BP1−xAsx (x = 0.508) (space group F-43m), random-alloy phase
functional: r²SCAN
V/N: 13 Å^3/atom

monoclinic LaTaO4 (space group P21/c), F on O's site, site 4e at 0.16 -0.01 0.14
functional: r2SCAN with HSE06 band edges
remark: further charges may be stable
unpaired-spin count for q = +1: 0.00
unpaired-spin count for q = 0: 1